Calculated properties

HSE06 ΔSCF on r2SCAN+rVV10 geometries run on a-SiO2 (4.1 Si-CH3/nm²), N atom (in a molecule with no bond to the surface; bonded to 2 N) of intact adsorbed benzotriazole, 0.69 nm⁻² coverage (remark: not checked against measurements; one small patch, and a learned potential made the glass) finished: core-level N 1s binding-energy shift (relative to N bonded to 2 N in gaseous benzotriazole) = -1.28 eV